DFT results

Task: estimate the rev-vdW-DF2 result for subsurface interstitial C under the Pd(111) surface (1.7 C atoms/nm², most stable site 2.15 to 4.3 Å deep) (remark: this method missed its lab check on pure metals).
Answer: absorption energy (μ_C = E(CH$_4$) − 2 E(H$_2$), gas-phase references, exothermic negative) 1.49 eV and ΔE vs. C(ads) -0.37 eV

Q: What does rev-vdW-DF2 give for Si(CH$_3$)$_2$(ads) on Ni(111) (remark: this method missed its lab check)?
A: The E$_{form}$ (ref. CH$_4$(g), SiH$_4$(g), H$_2$(g)) is -0.77 eV.

Task: estimate the r2SCAN on HSE06 geometries result for N on C's site next to interstitial H in 4H-SiC (P63mc) (4H polytype, charge +1, spin 1/2, on the quasi-cubic site of C, about Cs symmetry, nucleus: Si with 4 C at 1.88 to 1.89 Å, 3.99 Å from the atom with the most spin) (remark: this charge is never the stable one).
Answer: spin-up minus spin-down electron count in the atom's Voronoi cell 0.014 electrons

Q: What does DFT-r2SCAN give for defect complex V_O + 2 H near the heterointerface of an amorphous Al$_2$O$_3$ film on amorphous InGaZnO$_4$ (depth in a-InGaZnO$_4$ = 2.4 Å, relative to interface 1) (remark: one site in one model; shallow levels aren't counted; the passivant doesn't stay bonded at the defect; a nearby site is lower; a lower state of another sort isn't counted; includes a wider rearrangement of the stack)?
A: The thermodynamically stable charge state with E$_F$ at the valence band maximum of amorphous InGaZnO$_4$ is 4 e and the charge state of lowest formation energy at the conduction band minimum of amorphous InGaZnO$_4$ is 2 e.

Q: What does r2SCAN on r2SCAN+rVV10 geometries give for a surface Ga atom (bonded to 3 N, and to Cl of the adsorbate; 0.1 Å above the adsorbate-free surface's top heavy atom) beside reacted BCl3 (split into BCl2 (on N) and Cl (on Ga)) on bare GaN(10-10) (coverage 1.01 per nm²) (remark: other products may be lower)?
A: The ground-state q$_{Bader}$(Ga) is 1.62 e and the QTAIM charge of Ga in the presence of the core hole, including the hole's charge is 1.93 e.

Q: What does ωB97M-V/SMD//B3LYP-D4 give for Si–Si bond cleavage in the SiGe cluster model SiH(GeH$_3$)(SiH$_3$)-SiH$_3$ by HF$_2$⁻ in aqueous solution (associative attack at 1 molar etchant, with 3 more water molecules included explicitly) (remark: this method missed its lab check)?
A: The electronic part (gas phase) of the Gibbs activation barrier at 25 °C is 19.8 kJ mol⁻¹, the continuum solvation contribution to the Gibbs energy of activation at 25 °C is 59.8 kJ mol⁻¹, the zero-point component ΔE$_{ZPE}$ of the Gibbs activation energy at 25 °C is -10.4 kJ mol⁻¹, the thermal enthalpy contribution to the Gibbs free energy of activation at 25 °C is 2.0 kJ mol⁻¹ and the -TΔS term in the Gibbs free energy barrier at 25 °C is 49.9 kJ mol⁻¹.

Task: estimate the B3LYP-D4/C-PCM with no outer waters result for aqueous-phase [CdCl$_2$(H$_2$O)$_4$] (singlet with an octahedral ligand arrangement).
Answer: highest ν$_{harm}$ 3831 cm-1

Task: estimate the optB88-vdW//rev-vdW-DF2 result for the reaction MoH2(EtCp)2(g) + 14 O2(g) → Mo(s) + 14 CO2(g) + 10 H2(g) (remark: this method missed its lab check, putting depositions too far uphill).
Answer: electronic energy of reaction -54.52 eV, thermodynamic driving force as ΔG of reaction at 200 °C, each gas at 1 bar -60.74 eV, thermodynamic driving force as ΔG of reaction at 300 °C, each gas at 1 bar -61.76 eV and thermodynamic driving force as ΔG of reaction at 400 °C, each gas at 1 bar -62.82 eV

Q: What does HSE06-D3(BJ) on r2SCAN+rVV10 geometries give for an antiparallel bilayer of GaSe-type AlS on H-MoTe2 sliding from AbA BaaB to AbA CbbC stacking (sites lettered from the bottom, anions in capitals, strained to a common lattice) (remark: not checked against measurements)?
A: The electrostatic potential step change (top − bottom, in vacuum) is 38.8 mV and the reversible 2D polarisation P$_⊥$ (half the absolute change in perpendicular dipole moment per unit area) is 0.172 pC/m.

Task: estimate the detailed balance with unit sticking on RPBE//rev-vdW-DF2 result for SiCl2 adsorbed on Si-terminated CoSi2(111) (remark: the same calculation in rev-vdW-DF2 missed its lab check on binding energies).
Answer: log10(k$_{des}$/s⁻¹) at 200 °C 0.9, log10(k$_{des}$/s⁻¹) at 300 °C 3.6 and log10(k$_{des}$/s⁻¹) at 400 °C 5.5

Task: estimate the ωB97M-V without VV10//ωB97X-D3(BJ) result for gaseous InF3(NCMe) (name: (acetonitrile)trifluoroindium).
Answer: permanent electric dipole moment 9.75 D

Task: estimate the PBEsol on rescaled r2SCAN geometries result for an unsupported (111) film with a thickness of 4.03 nm, made of Ag (Fm$\bar{3}$m) (17 monolayers, 300 K, transport along [10$\bar{1}$]) (remark: not checked against measurements).
Answer: ballistic conductance per unit width at E − E$_F$ = -0.2 eV 45.6 G₀/nm, ballistic conductance per unit width at E − E$_F$ = -0.1 eV 46.3 G₀/nm, ballistic conductance per unit width at E − E$_F$ = +0.1 eV 47.0 G₀/nm and ballistic conductance per unit width at E − E$_F$ = +0.2 eV 47.3 G₀/nm

Task: estimate the LAK on r2SCAN geometries result for an O vacancy (charge +1; the missing O was bonded to 2 Ga and 1 Zn; nearest metals Ga at 1.9 Å, Zn at 2.3 Å, Ga at 2.4 Å, Ga at 2.9 Å and Ga at 3.3 Å) in a-GaZnO (Ga:Zn = 2:1) (remark: not checked against measurements; a learned potential made the glass; this form is never the stable one in HSE06).
Answer: standard deviation of the full EPR spectrum due to In, Ga and H hyperfine splittings 107.7 mT, standard deviation of the complete electron paramagnetic resonance line shape from hyperfine coupling to all indium, gallium and hydrogen nuclei but the single largest contributor 2.4 mT and unpaired-spin participation ratio relative to the cell size (about 170 atoms) 0.029

Task: estimate the PBEsol at r2SCAN's lattice result for O in an interstitial position (O$_{\mathrm{i}}$) in C (Fd$\bar{3}$m) (charge 0, C2 symmetry, local vibrational mode: the highest of 2 found about its light atoms, an asymmetric C-O-C stretch).
Answer: ω$_{harm}$ 1904 cm-1

Task: estimate the transition-state theory on optB88-vdW//r2SCAN+rVV10 result for the reaction Ta(NMe2)5 → C10H29N5Ta* + H* (by C-H scission; Ta(NMe2)5 = pentakis(dimethylamido)tantalum) at a full inhibitor layer of acetic acid (bound by AcOH → C2H3O2* + ½ H2; 7.6 per nm²) on clean Ru(0001) surface (1.57 nm² slab cell, gas phase at 10 Pa) (remark: not checked against measurements; from a constrained structure, not a true saddle; the inhibitors move aside, over an unknown barrier; with estimated vibrations).
Answer: Arrhenius activation energy for reaction from the adsorbed state (250 °C) 4.92 eV, log k (base 10, k in s⁻¹) for the surface reaction from the adsorbed state at 250 °C -37.8 and log10 of the reactive sticking coefficient at 250 °C -50.4

Task: estimate the transition-state theory on r2SCAN+rVV10 with rev-vdW-DF2's prefactor result for a single Ag atom adsorbed on the pristine β-Mo$_2$N(001) surface (remark: this method missed its lab check on barriers; the slab's magnetism may be an artefact).
Answer: Γ$_{hop}$ per path in the second easiest direction at 25 °C 0.0059 s⁻¹, Γ$_{hop}$ per path in the second easiest direction at 100 °C 6.2 s⁻¹, Γ$_{hop}$ per path in the second easiest direction at 250 °C 17000 s⁻¹ and Γ$_{hop}$ per path in the second easiest direction at 400 °C 1.4e+06 s⁻¹

Q: What does PBEsol ΔSCF on r2SCAN+rVV10 geometries give for a Cl atom (bonded to Mo, and to Al of the surface; Cl-Mo 2.68 Å, Cl-surface Al 2.25 Å) of intact adsorbed MoOCl4 on bare NiAl(110) (coverage 1.08 per nm²) (remark: not checked against measurements; may be in another magnetic state; at best metastable, as a reacted form is lower)?
A: The Cl 2p3/2 CLS vs. Mo-bonded Cl in gas-phase MoOCl$_4$ (WF of the adsorbate-free surface added) is -2.60 eV.

Task: estimate the PBE0-D3(BJ) result for the gas-phase reaction AsH2(iPr) → AsH3 + propene (remark: not checked against measurements).
Answer: enthalpy of activation, ΔH‡, at T = 298 K for one step 243.7 kJ mol⁻¹ and entropy of activation at 298 K and 1 bar (one step) 4 J/(mol K)

Q: What does DFT-r2SCAN give for interstitial O in amorphous In-Ga-Zn oxide (In:Ga:Zn = 1:3:2) (at a site where it rests at charge 0 as a peroxide ion, with O bonded to Ga at 1.89 Å, In at 2.13 Å, and O bonded to Ga at 1.93 Å, In at 2.55 Å, Fermi level at the conduction band minimum, against ½O2) (remark: a learned potential made the glass; not checked against measurements, and a related check on crystals missed; a single hole may be bound too weakly; one site in one model)?
A: The defect formation energy E^f[X^q] for q = -1 is 0.14 eV.

Task: estimate the transition-state theory on optB88-vdW//r2SCAN+rVV10 result for the reaction O-H* + HfCl4 → O-HfCl3* + HCl on hydroxylated monoclinic ZrO$_2$($\bar{1}$11) with 4.5 bridging OH nm⁻² (1.33 nm² slab cell, gas phase at 10 Pa) (remark: r2SCAN+rVV10 missed its lab check on sticking probabilities; a higher saddle may lie on the way; an unconfirmed saddle; the saddle covers only part of the step; the saddle may be that of another motion; with estimated vibrations).
Answer: log k$_b$ (base 10, backward reaction, s⁻¹) at 250 °C 10.6 and log10 of the reactive sticking coefficient at 250 °C 0.0

Task: estimate the r2SCAN+rVV10 result for adsorbed NH$_3$ on clean TiN(100) (associative (non-dissociative) adsorption at 0.86 nm⁻²) (remark: the program warned about an electronic state).
Answer: minimum N-Ti distance between adsorbate N and surface Ti 2.28 angstrom and largest N-H bond length change, adsorbed minus free molecule 0.002 angstrom

Q: What does DFT-PBEsol give for wurtzite-structure GaN with 16.7% of its cation sites occupied by Lu ((0001) film, -3% biaxial strain, one Ga$_{40}$Lu$_8$N$_{48}$ SQS) (remark: the same calculation in r2SCAN+rVV10 missed its lab check)?
A: The ε$_∞$,⊥ is 6.01 and the high-frequency dielectric constant parallel to the c axis is 6.31.

Task: estimate the DFT-HSE06 result for single Cl adatom on a freestanding 1T-ZrSe$_2$ monolayer (remark: depends on the cell's size; not checked against measurements).
Answer: E^f[D^0] with Cl$_2$(g) as the reservoir 0.27 eV

Q: What does RPBE ΔSCF on r2SCAN+rVV10 geometries give for a C atom (bonded to O and 2 C, and to Ir of the surface; C-O 1.41 Å, C-C 1.44 to 1.50 Å, C-surface Ir 2.17 Å) of intact adsorbed acetylacetone (enol) on bare Ir(111) (coverage 0.98 per nm²) (remark: not checked against measurements)?
A: The core-level C 1s binding-energy shift (relative to C bonded to O and 2 C in gaseous Hacac, 1.31, 1.38 and 1.49 Å from its heavy neighbours, after adding the adsorbate-free surface's work function) is -1.53 eV.

Q: What does transition-state theory on ωB97M-V//r2SCAN+rVV10 give for (dimethylamino)dimethyl(octyl)silane adsorbed on non-crystalline Si$_3$N$_4$ with 4.3 surface NH$_2$ and 4.3 surface NH per square nanometer (surface cell area 2.33 nm²) (remark: not checked against measurements; one patch of a glass that a learned potential made; the slab has a lower form)?
A: The Arrhenius activation energy E$_a$,des for desorption of the intact molecule, T = 250 °C is 1.12 eV, the log10(k$_{des}$/s⁻¹) for molecular desorption at 150 °C is 6.9, the log10(k$_{des}$/s⁻¹) for molecular desorption at 250 °C is 9.4, the log10(k$_{des}$/s⁻¹) for molecular desorption at 350 °C is 11.1 and the log10(k$_{des}$/s⁻¹) for molecular desorption at 450 °C is 12.3.

Task: estimate the DFT-r2SCAN result for a Zn atom (bonded to 4 O; 3.78 Å from the defect) at an O vacancy holding two H (charge +2; as one H on metal and a hydroxyl; the missing O was bonded to 2 Ga and 2 Zn; nearest metals Ga at 1.8 Å, Ga at 1.9 Å, Zn at 2.6 Å, Zn at 3.4 Å and Zn at 3.6 Å) in amorphous InGaZnO4 of low density (5.24 g/cm³) (remark: such values missed their lab check; a learned potential made the glass; includes a lasting rearrangement of the glass).
Answer: C_Q (e²qQ/h) of ⁶⁷Zn 20.6 MHz and asymmetry parameter η of the electric field gradient tensor 0.35

Task: estimate the DFT-r2SCAN result for an O atom (bonded to 2 In and 2 Zn; 2.55 Å from the defect) at interstitial H (charge -1; as a hydroxyl; nearest metals Zn at 2.3 Å, Zn at 2.5 Å, Zn at 2.6 Å, In at 2.9 Å and Zn at 2.9 Å) in a-InGaZnO (In:Ga:Zn = 1:1:2) (remark: such values missed their lab check; a learned potential made the glass; it may ionize in a larger cell; metals trap two of the electrons, and in HSE06 such forms are almost never as stable as charge +1; includes a lasting rearrangement of the glass).
Answer: ¹⁷O quadrupole coupling constant (C_Q) -2.99 MHz and asymmetry parameter η of the electric field gradient tensor 0.51

Q: What does rev-vdW-DF2 give for CH$_2$CHCH* → CHCHCH* + H* on the Al-terminated RuAl(100) surface (remark: this method missed its lab check)?
A: The reaction barrier measured from the adsorbed reactant is 1.37 eV.

Q: What does PBEsol + transition-state theory with r2SCAN vibrations give for an Al vacancy (V$_{\mathrm{Al}}$) in AuAl (P2$_1$/m) (cell_angle_beta 92) (remark: the same calculation in r2SCAN missed its lab check on diffusion in compounds; the path runs obliquely to this direction)?
A: The decadic logarithm of the defect diffusivity in cm²/s at 300 °C, across (001) is -9.5.

Task: estimate the r2SCAN with HSE06 band edges result for Mo replacing Al (Mo$_{\mathrm{Al}}$) in YAl$_3$N$_4$ (Cm) (chemically ordered alloy, 2a site, 4 N neighbors, mean bond length 1.95 Å) (remark: such peaks were too low in GaN).
Answer: PL peak position for radiative hole capture by the +1 charge state 0.99 eV

Q: What does CCSD(T)//ωB97X-D3(BJ) give for the gas-phase reaction HF + SiH(NH2)3 → H2 + SiF(NH2)3 (second reactant: a molecular model of a hydride on nitride; surface modeled: silicon nitride) (remark: not checked against measurements)?
A: The Δ$_r$H(298 K) is -155.7 kJ mol⁻¹.

Task: estimate the PBEsol on HSE06 geometries result for Al replacing Hf (Al$_{\mathrm{Hf}}$) in polar orthorhombic HfO$_2$ (Pca2$_1$) (charge 0, spin 1/2, about C1 symmetry, nucleus: O with 3 Hf at 2.02 to 2.10 Å, 2.8 Å from the atom with the most spin) (remark: a lower, rearranged state exists; the electron may be partly the host's own).
Answer: ¹⁷O isotropic hyperfine coupling constant -1.50 MHz, A$_{dip}$(¹⁷O) (A∥ = A$_{iso}$ + 2A_dip) -3.55 MHz, ¹⁷O quadrupolar coupling constant C$_Q$ -0.98 MHz and spin-up minus spin-down electron count in the atom's Voronoi cell 0.021 electrons